DFT results

## bare amorphous Al2O3, surface Al atom (bonded to 5 O; 2.4 Å below the adsorbate-free surface's top heavy atom) beside reacted AlMe2Cl (split into C2H6Al (on Al and O) and Cl (on Al)), coverage 0.90 per nm²
PBEsol ΔSCF on r2SCAN+rVV10 geometries results
remark: its lab check passed, but had no case like this; one small patch, and a learned potential made the glass; other products may be lower
Al 2p3/2 chemical shift referenced to the substrate's own Al 2p3/2 line: 0.04 eV